DFT results

When La2Sc4Sn3O2 (I4/mmm) is calculated with r²SCAN, the nearest neighbours (Sc–O) is 2.23 Å, the nearest neighbours (La–O) is 2.72 Å and the nearest neighbours (Sc–Sn) is 2.98 Å. When hexagonal Al1 Ba1 Zn1 (P-6m2) is calculated with r²SCAN, the nearest neighbours (Zn–Al) is 2.57 Å and the nearest neighbours (Ba–Zn) is 3.67 Å. We ran r2SCAN+rVV10 on tetragonal MgSe (magnesium selenide) (I4/m) and found that its nearest neighbours (Mg–Se) is 2.53 Å. We ran r2SCAN+rVV10 on Na3TbBi2Se6 (C2/m) and found that its nearest neighbours (Tb–Se) is 2.88 Å, its nearest neighbours (Bi–Se) is 2.93 Å and its nearest neighbours (Na–Se) is 3.00 Å. When trigonal Au6 Cs1 Rb3 S5 (P31m) is calculated with r2SCAN+rVV10, the nearest neighbours (Au–S) is 2.32 Å, the nearest neighbours (Rb–S) is 3.33 Å and the nearest neighbours (Cs–S) is 3.55 Å. When orthorhombic Pd2 Pt3 Ti1 (Cmmm) is calculated with r²SCAN, the nearest neighbours (Ti–Pd) is 2.71 Å, the nearest neighbours (Pd–Pt) is 2.73 Å and the nearest neighbours (Pt–Pt) is 2.73 Å. When rhombohedral Co1 Cu1 Ni2 (R-3m) is calculated with r²SCAN, the nearest neighbours (Co–Ni) is 2.46 Å and the nearest neighbours (Cu–Cu) is 2.47 Å. We ran r²SCAN on tetragonal Al2 Cu5 V1 (P4/mmm) and found that its nearest neighbours (Cu–Al) is 2.52 Å, its nearest neighbours (Cu–Cu) is 2.52 Å and its nearest neighbours (V–Cu) is 2.56 Å. We ran r²SCAN on hexagonal Al3 Ga3 La2 (P-6m2) and found that its nearest neighbours (Al–Al) is 2.74 Å, its nearest neighbours (Ga–Al) is 2.75 Å, its nearest neighbours (La–Ga) is 3.20 Å and its nearest neighbours (La–Al) is 3.21 Å. When LiInSe2 (R-3m) is calculated with r²SCAN, the nearest neighbours (In–Se) is 2.76 Å and the nearest neighbours (Li–Se) is 2.82 Å. We ran r²SCAN on tetragonal Fr1 H2 Na1 (P4/nmm) and found that its nearest neighbours (Na–H) is 2.26 Å and its nearest neighbours (Fr–H) is 3.18 Å. We ran r²SCAN on orthorhombic B1 Cl1 F4 Ra1 (Pmn21) and found that its nearest neighbours (B–F) is 1.39 Å, its nearest neighbours (Ra–F) is 2.79 Å and its nearest neighbours (Ra–Cl) is 3.20 Å. We ran r²SCAN on monoclinic As2 Cs2 H2 O7 (C2/c) and found that its nearest neighbours (H–O) is 1.02 Å, its nearest neighbours (As–O) is 1.64 Å and its nearest neighbours (Cs–O) is 3.06 Å. When monoclinic Ru1 Te5 Y6 (C2/m) is calculated with r2SCAN+rVV10, the nearest neighbours (Y–Ru) is 2.70 Å and the nearest neighbours (Y–Te) is 3.10 Å. We ran r²SCAN on tetragonal Ir1 Nb5 Pt4 (P4/mmm) and found that its nearest neighbours (Nb–Ir) is 2.78 Å, its nearest neighbours (Nb–Nb) is 2.81 Å and its nearest neighbours (Pt–Pt) is 2.81 Å. We ran r2SCAN+rVV10 on monoclinic Ga4 Na3 Rb1 Se6 (C2/m) and found that its nearest neighbours (Ga–Ga) is 2.40 Å, its nearest neighbours (Ga–Se) is 2.44 Å, its nearest neighbours (Na–Se) is 3.01 Å and its nearest neighbours (Rb–Se) is 3.21 Å. When ScCoGe (Pnma) is calculated with r²SCAN, the nearest neighbours (Co–Ge) is 2.38 Å and the nearest neighbours (Sc–Co) is 2.70 Å. When monoclinic O5 Pu1 Sr1 Zn1 (C2/c) is calculated with r²SCAN, the nearest neighbours (Zn–O) is 1.93 Å, the nearest neighbours (Pu–O) is 1.97 Å and the nearest neighbours (Sr–O) is 2.45 Å. When orthorhombic Hf1 Ni5 (Cmmm) is calculated with r²SCAN, the nearest neighbours (Ni–Ni) is 2.43 Å and the nearest neighbours (Hf–Ni) is 2.58 Å. We ran r2SCAN+rVV10 on monoclinic Au1 Cl4 I1 (C2/c) and found that its nearest neighbours (Au–Cl) is 2.28 Å and its nearest neighbours (I–Cl) is 2.55 Å. When tetragonal Ge2 Hf1 Li2 Rh2 Zr1 (P-4m2) is calculated with r²SCAN, the nearest neighbours (Hf–Rh) is 2.68 Å, the nearest neighbours (Li–Ge) is 2.68 Å, the nearest neighbours (Li–Hf) is 2.68 Å, the nearest neighbours (Rh–Ge) is 2.68 Å and the nearest neighbours (Li–Zr) is 2.69 Å. We ran r²SCAN on tetragonal Hf1 Mg4 Pt5 (P4/mmm) and found that its nearest neighbours (Mg–Pt) is 2.72 Å and its nearest neighbours (Hf–Pt) is 2.82 Å. When orthorhombic Ca3 Ga3 Pt2 (Cmcm) is calculated with r²SCAN, the nearest neighbours (Pt–Ga) is 2.53 Å, the nearest neighbours (Ca–Ga) is 3.03 Å and the nearest neighbours (Ca–Pt) is 3.04 Å. When monoclinic Cu1 Pd3 Sb1 (P21/m) is calculated with r²SCAN, the nearest neighbours (Pd–Cu) is 2.55 Å and the nearest neighbours (Pd–Sb) is 2.67 Å.